Calculated properties

We ran transition-state theory with Eckart tunneling on ωB97M-V//ωB97X-D3(BJ) on the protonolysis reaction GeH₃F(g) + HF(g) → GeH₂F₂(g) + H₂(g) (remark: this method missed its lab check on rates) and found that its log10 of the bimolecular rate constant in cm³/(molecule·s) at 100 °C (high-pressure limit) is -30.1, its log10 of the bimolecular rate constant in cm³/(molecule·s) at 200 °C (high-pressure limit) is -26.4, its log10 of the bimolecular rate constant in cm³/(molecule·s) at 300 °C (high-pressure limit) is -24.0 and its log10 of the bimolecular rate constant in cm³/(molecule·s) at 400 °C (high-pressure limit) is -22.2. We ran transition-state theory with Eckart tunneling on r²SCAN-D4//ωB97X-D3(BJ) on the homogeneous gas-phase silylation step MoO₂F₂ + Si₂Cl₆ → MoO₂(SiCl₃)F + SiCl₃F (remark: not checked against measurements) and found that its log10 of the bimolecular rate constant in cm³/(molecule·s) at 100 °C (high-pressure limit) is -42.6, its log10 of the bimolecular rate constant in cm³/(molecule·s) at 200 °C (high-pressure limit) is -36.9, its log10 of the bimolecular rate constant in cm³/(molecule·s) at 300 °C (high-pressure limit) is -33.1 and its log10 of the bimolecular rate constant in cm³/(molecule·s) at 400 °C (high-pressure limit) is -30.5. We ran transition-state theory with Eckart tunneling on PBE0-D3(BJ)//ωB97X-D3(BJ) on the gas-phase ligand exchange GaF3 + Si(CH3)3(N(CH3)2) → Ga(N(CH3)2)F2 + SiF(CH3)3 (remark: not checked against measurements; overstated, as the saddle lies below the reactants) and found that its log10 of the bimolecular rate constant in cm³/(molecule·s) at 100 °C (high-pressure limit) is -9.6, its log10 of the bimolecular rate constant in cm³/(molecule·s) at 200 °C (high-pressure limit) is -9.7, its log10 of the bimolecular rate constant in cm³/(molecule·s) at 300 °C (high-pressure limit) is -10.5 and its log10 of the bimolecular rate constant in cm³/(molecule·s) at 400 °C (high-pressure limit) is -11.3. When the gas-phase ligand exchange Cu(dmap)2 + Al(CH3)2Cl → Cu(dmap)Cl + Al(dmap)(CH3)2 (dmap: 1-dimethylamino-2-propoxide) is calculated with transition-state theory with Eckart tunneling on r²SCAN-D4//ωB97X-D3(BJ) (remark: not checked against measurements; in ωB97M-V at 300 °C it's limited by collisions, so only an upper bound; overstated, as the saddle lies below the reactants; the pair may be trapped as a complex), the log10 of the bimolecular rate constant in cm³/(molecule·s) at 100 °C (high-pressure limit) is -9.6, the log10 of the bimolecular rate constant in cm³/(molecule·s) at 200 °C (high-pressure limit) is -9.5, the log10 of the bimolecular rate constant in cm³/(molecule·s) at 300 °C (high-pressure limit) is -9.5 and the log10 of the bimolecular rate constant in cm³/(molecule·s) at 400 °C (high-pressure limit) is -9.9. We ran transition-state theory with Eckart tunneling on CCSD(T)//ωB97X-D3(BJ) on the protonolysis reaction WH₂Cl₃(g) + H₂(g) → WH₃Cl₂(g) + HCl(g) (remark: the same calculation in ωB97M-V missed its lab check on rates; a structure keeps a stray imaginary mode; strong spin-orbit coupling is left out; its basis overbinds saddles with such heavy atoms, so the barrier is probably too low) and found that its log10 of the bimolecular rate constant in cm³/(molecule·s) at 100 °C (high-pressure limit) is -26.4, its log10 of the bimolecular rate constant in cm³/(molecule·s) at 200 °C (high-pressure limit) is -23.5, its log10 of the bimolecular rate constant in cm³/(molecule·s) at 300 °C (high-pressure limit) is -21.6 and its log10 of the bimolecular rate constant in cm³/(molecule·s) at 400 °C (high-pressure limit) is -20.2. When the gas-phase protolysis Ir(hfac)(CO)2 + HCl → IrCl(CO)2 + Hhfac (Hhfac: hexafluoroacetylacetone (enol), hfac: hexafluoroacetylacetonate) is calculated with transition-state theory with Eckart tunneling on PW6B95-D3(BJ)//ωB97X-D3(BJ) (remark: the same calculation in ωB97M-V missed its lab check on rates), the log10 of the bimolecular rate constant in cm³/(molecule·s) at 100 °C (high-pressure limit) is -24.1, the log10 of the bimolecular rate constant in cm³/(molecule·s) at 200 °C (high-pressure limit) is -21.7, the log10 of the bimolecular rate constant in cm³/(molecule·s) at 300 °C (high-pressure limit) is -20.1 and the log10 of the bimolecular rate constant in cm³/(molecule·s) at 400 °C (high-pressure limit) is -19.0. We ran transition-state theory with Eckart tunneling on CCSD(T)//ωB97X-D3(BJ) on the protonolysis reaction TiBr₃I(g) + HI(g) → TiBr₂I₂(g) + HBr(g) (remark: the same calculation in ωB97M-V missed its lab check on rates; its basis overbinds saddles with such heavy atoms, so the barrier is probably too low) and found that its log10 of the bimolecular rate constant in cm³/(molecule·s) at 100 °C (high-pressure limit) is -22.2, its log10 of the bimolecular rate constant in cm³/(molecule·s) at 200 °C (high-pressure limit) is -20.2, its log10 of the bimolecular rate constant in cm³/(molecule·s) at 300 °C (high-pressure limit) is -18.9 and its log10 of the bimolecular rate constant in cm³/(molecule·s) at 400 °C (high-pressure limit) is -17.9. When the gas-phase ligand exchange TiI4 + GeH4 → TiHI3 + GeH3I is calculated with transition-state theory with Eckart tunneling on PBE0-D3(BJ)//ωB97X-D3(BJ) (remark: not checked against measurements), the log10 of the bimolecular rate constant in cm³/(molecule·s) at 100 °C (high-pressure limit) is -28.5, the log10 of the bimolecular rate constant in cm³/(molecule·s) at 200 °C (high-pressure limit) is -25.1, the log10 of the bimolecular rate constant in cm³/(molecule·s) at 300 °C (high-pressure limit) is -22.9 and the log10 of the bimolecular rate constant in cm³/(molecule·s) at 400 °C (high-pressure limit) is -21.3. We ran transition-state theory with Eckart tunneling on r²SCAN-D4//ωB97X-D3(BJ) on the gas-phase protolysis Rh(cod)Cp + HBr → Rh(cod)Br + CpH (cod: 1,5-cyclooctadiene) (remark: the same calculation in ωB97M-V missed its lab check on rates) and found that its log10 of the bimolecular rate constant in cm³/(molecule·s) at 100 °C (high-pressure limit) is -19.3, its log10 of the bimolecular rate constant in cm³/(molecule·s) at 200 °C (high-pressure limit) is -18.1, its log10 of the bimolecular rate constant in cm³/(molecule·s) at 300 °C (high-pressure limit) is -17.4 and its log10 of the bimolecular rate constant in cm³/(molecule·s) at 400 °C (high-pressure limit) is -16.8. When the protonolysis reaction WF₅I(g) + HI(g) → WF₄I₂(g) + HF(g) is calculated with transition-state theory with Eckart tunneling on CCSD(T)//ωB97X-D3(BJ) (remark: the same calculation in ωB97M-V missed its lab check on rates; part of the path wasn't followed, so the barrier may be higher; its basis overbinds saddles with such heavy atoms, so the barrier is probably too low), the log10 of the bimolecular rate constant in cm³/(molecule·s) at 100 °C (high-pressure limit) is -28.3, the log10 of the bimolecular rate constant in cm³/(molecule·s) at 200 °C (high-pressure limit) is -25.2, the log10 of the bimolecular rate constant in cm³/(molecule·s) at 300 °C (high-pressure limit) is -23.1 and the log10 of the bimolecular rate constant in cm³/(molecule·s) at 400 °C (high-pressure limit) is -21.7. When the protonolysis reaction SiHCl₂OH(g) + H₂O(g) → SiCl₂(OH)₂(g) + H₂(g) is calculated with transition-state theory with Eckart tunneling on r²SCAN-D4//ωB97X-D3(BJ) (remark: the same calculation in ωB97M-V missed its lab check on rates), the log10 of the bimolecular rate constant in cm³/(molecule·s) at 100 °C (high-pressure limit) is -30.0, the log10 of the bimolecular rate constant in cm³/(molecule·s) at 200 °C (high-pressure limit) is -26.7, the log10 of the bimolecular rate constant in cm³/(molecule·s) at 300 °C (high-pressure limit) is -24.5 and the log10 of the bimolecular rate constant in cm³/(molecule·s) at 400 °C (high-pressure limit) is -22.9. We ran transition-state theory with Eckart tunneling on PW6B95-D3(BJ)//ωB97X-D3(BJ) on gas-phase ligand exchange between SiH₃N(CH₃)₂ and BBr₃ to form SiH₂BrN(CH₃)₂ and BHBr₂ (remark: not checked against measurements) and found that its log10 of the bimolecular rate constant in cm³/(molecule·s) at 100 °C (high-pressure limit) is -18.2, its log10 of the bimolecular rate constant in cm³/(molecule·s) at 200 °C (high-pressure limit) is -17.7, its log10 of the bimolecular rate constant in cm³/(molecule·s) at 300 °C (high-pressure limit) is -17.3 and its log10 of the bimolecular rate constant in cm³/(molecule·s) at 400 °C (high-pressure limit) is -17.0. When the gas-phase protolysis SiHCl2OH + H2O → SiHCl(OH)2 + HCl is calculated with transition-state theory with Eckart tunneling on PW6B95-D3(BJ)//ωB97X-D3(BJ) (remark: the same calculation in ωB97M-V missed its lab check on rates; part of the path wasn't followed, so the barrier may be higher), the log10 of the bimolecular rate constant in cm³/(molecule·s) at 100 °C (high-pressure limit) is -22.0, the log10 of the bimolecular rate constant in cm³/(molecule·s) at 200 °C (high-pressure limit) is -20.3, the log10 of the bimolecular rate constant in cm³/(molecule·s) at 300 °C (high-pressure limit) is -19.2 and the log10 of the bimolecular rate constant in cm³/(molecule·s) at 400 °C (high-pressure limit) is -18.4. When the gas-phase protolysis Ru(EtCp)(dmpd) + HI → Ru(dmpd)I + EtCpH (EtCpH: 1-ethylcyclopentadiene, dmpd: 2,4-dimethylpentadienyl) is calculated with transition-state theory with Eckart tunneling on r²SCAN-D4//ωB97X-D3(BJ) (remark: the same calculation in ωB97M-V missed its lab check on rates; a structure keeps a stray imaginary mode; a lower saddle may exist), the log10 of the bimolecular rate constant in cm³/(molecule·s) at 100 °C (high-pressure limit) is -32.2, the log10 of the bimolecular rate constant in cm³/(molecule·s) at 200 °C (high-pressure limit) is -28.2, the log10 of the bimolecular rate constant in cm³/(molecule·s) at 300 °C (high-pressure limit) is -25.6 and the log10 of the bimolecular rate constant in cm³/(molecule·s) at 400 °C (high-pressure limit) is -23.7. We ran transition-state theory with Eckart tunneling on PW6B95-D3(BJ)//ωB97X-D3(BJ) on the protonolysis reaction HfCl₄(g) + PH₃(g) → Hf(PH₂)Cl₃(g) + HCl(g) (remark: the same calculation in ωB97M-V missed its lab check on rates) and found that its log10 of the bimolecular rate constant in cm³/(molecule·s) at 100 °C (high-pressure limit) is -33.1, its log10 of the bimolecular rate constant in cm³/(molecule·s) at 200 °C (high-pressure limit) is -28.7, its log10 of the bimolecular rate constant in cm³/(molecule·s) at 300 °C (high-pressure limit) is -25.8 and its log10 of the bimolecular rate constant in cm³/(molecule·s) at 400 °C (high-pressure limit) is -23.8. We ran transition-state theory with Eckart tunneling on ωB97M-V//ωB97X-D3(BJ) on the gas-phase protolysis TaH3Cp2 + HI → TaH2Cp2I + H2 (remark: this method missed its lab check on rates) and found that its log10 of the bimolecular rate constant in cm³/(molecule·s) at 100 °C (high-pressure limit) is -19.4, its log10 of the bimolecular rate constant in cm³/(molecule·s) at 200 °C (high-pressure limit) is -18.0, its log10 of the bimolecular rate constant in cm³/(molecule·s) at 300 °C (high-pressure limit) is -17.0 and its log10 of the bimolecular rate constant in cm³/(molecule·s) at 400 °C (high-pressure limit) is -16.2. We ran transition-state theory with Eckart tunneling on PBE0-D3(BJ)//ωB97X-D3(BJ) on the homogeneous gas-phase silylation step HfCl₄ + Si₂Cl₆ → Hf(SiCl₃)Cl₃ + SiCl₄ (remark: not checked against measurements) and found that its log10 of the bimolecular rate constant in cm³/(molecule·s) at 100 °C (high-pressure limit) is -40.4, its log10 of the bimolecular rate constant in cm³/(molecule·s) at 200 °C (high-pressure limit) is -35.1, its log10 of the bimolecular rate constant in cm³/(molecule·s) at 300 °C (high-pressure limit) is -31.6 and its log10 of the bimolecular rate constant in cm³/(molecule·s) at 400 °C (high-pressure limit) is -29.1. When the gas-phase ligand exchange Ti(N(CH3)2)4 + SiH2Cl2 → TiH(N(CH3)2)3 + SiHCl2N(CH3)2 is calculated with transition-state theory with Eckart tunneling on ωB97M-V//ωB97X-D3(BJ) (remark: not checked against measurements), the log10 of the bimolecular rate constant in cm³/(molecule·s) at 100 °C (high-pressure limit) is -19.8, the log10 of the bimolecular rate constant in cm³/(molecule·s) at 200 °C (high-pressure limit) is -19.1, the log10 of the bimolecular rate constant in cm³/(molecule·s) at 300 °C (high-pressure limit) is -18.7 and the log10 of the bimolecular rate constant in cm³/(molecule·s) at 400 °C (high-pressure limit) is -18.3. We ran transition-state theory with Eckart tunneling on PW6B95-D3(BJ)//ωB97X-D3(BJ) on gas-phase ligand exchange between MoI₄ and SiCl₄ to form MoClI₃ and SiCl₃I (remark: not checked against measurements) and found that its log10 of the bimolecular rate constant in cm³/(molecule·s) at 100 °C (high-pressure limit) is -28.5, its log10 of the bimolecular rate constant in cm³/(molecule·s) at 200 °C (high-pressure limit) is -25.6, its log10 of the bimolecular rate constant in cm³/(molecule·s) at 300 °C (high-pressure limit) is -23.7 and its log10 of the bimolecular rate constant in cm³/(molecule·s) at 400 °C (high-pressure limit) is -22.3. When the protonolysis reaction W(NH₂)₃F₃(g) + NH₃(g) → W(NH₂)₄F₂(g) + HF(g) is calculated with transition-state theory with Eckart tunneling on PBE0-D3(BJ)//ωB97X-D3(BJ) (remark: the same calculation in ωB97M-V missed its lab check on rates), the log10 of the bimolecular rate constant in cm³/(molecule·s) at 100 °C (high-pressure limit) is -25.5, the log10 of the bimolecular rate constant in cm³/(molecule·s) at 200 °C (high-pressure limit) is -23.0, the log10 of the bimolecular rate constant in cm³/(molecule·s) at 300 °C (high-pressure limit) is -21.3 and the log10 of the bimolecular rate constant in cm³/(molecule·s) at 400 °C (high-pressure limit) is -20.1. When the gas-phase protolysis Rh(C2H4)2(acac) + HBr → Rh(C2H4)2Br + Hacac (Hacac: acetylacetone (enol), acac: acetylacetonate) is calculated with transition-state theory with Eckart tunneling on ωB97M-V//ωB97X-D3(BJ) (remark: this method missed its lab check on rates), the log10 of the bimolecular rate constant in cm³/(molecule·s) at 100 °C (high-pressure limit) is -15.5, the log10 of the bimolecular rate constant in cm³/(molecule·s) at 200 °C (high-pressure limit) is -15.0, the log10 of the bimolecular rate constant in cm³/(molecule·s) at 300 °C (high-pressure limit) is -14.7 and the log10 of the bimolecular rate constant in cm³/(molecule·s) at 400 °C (high-pressure limit) is -14.4. We ran transition-state theory with Eckart tunneling on PW6B95-D3(BJ)//ωB97X-D3(BJ) on the protonolysis reaction Ta(CH₃O)₂Cl₃(g) + CH₃OH(g) → Ta(CH₃O)₃Cl₂(g) + HCl(g) (remark: the same calculation in ωB97M-V missed its lab check on rates; overstated, as the saddle lies below the reactants) and found that its log10 of the bimolecular rate constant in cm³/(molecule·s) at 100 °C (high-pressure limit) is -14.5, its log10 of the bimolecular rate constant in cm³/(molecule·s) at 200 °C (high-pressure limit) is -14.5, its log10 of the bimolecular rate constant in cm³/(molecule·s) at 300 °C (high-pressure limit) is -14.4 and its log10 of the bimolecular rate constant in cm³/(molecule·s) at 400 °C (high-pressure limit) is -14.3. We ran transition-state theory with Eckart tunneling on CCSD(T)//ωB97X-D3(BJ) on the protolysis reaction Ga(CH₃)₃(g) + CH₃C(O)OH(g) → Ga(CH₃C(O)O)(CH₃)₂(g) + CH₄(g) (remark: the same calculation in ωB97M-V missed its lab check on rates; overstated, as the saddle lies below the reactants; its basis overbinds saddles with such heavy atoms, so the barrier is probably too low) and found that its log10 of the bimolecular rate constant in cm³/(molecule·s) at 100 °C (high-pressure limit) is -11.4, its log10 of the bimolecular rate constant in cm³/(molecule·s) at 200 °C (high-pressure limit) is -12.1, its log10 of the bimolecular rate constant in cm³/(molecule·s) at 300 °C (high-pressure limit) is -12.5 and its log10 of the bimolecular rate constant in cm³/(molecule·s) at 400 °C (high-pressure limit) is -12.8. We ran transition-state theory with Eckart tunneling on r²SCAN-D4//ωB97X-D3(BJ) on the gas-phase protolysis PtF5I + HI → PtF4I2 + HF (remark: the same calculation in ωB97M-V missed its lab check on rates; in ωB97M-V at 300 °C it's limited by collisions, so only an upper bound; a lower saddle may exist; one step's saddle wasn't found in DFT; overstated, as the saddle lies below the reactants; strong spin-orbit coupling is left out) and found that its log10 of the bimolecular rate constant in cm³/(molecule·s) at 100 °C (high-pressure limit) is -9.7, its log10 of the bimolecular rate constant in cm³/(molecule·s) at 200 °C (high-pressure limit) is -9.6, its log10 of the bimolecular rate constant in cm³/(molecule·s) at 300 °C (high-pressure limit) is -9.6 and its log10 of the bimolecular rate constant in cm³/(molecule·s) at 400 °C (high-pressure limit) is -9.5.